With r2SCAN meta-GGA, we obtain for β-TlB<sub>3</sub>O<sub>5</sub> a calculated least direct gap of 4.84 eV and a calculated band gap with spin-orbit coupling of 4.26 eV.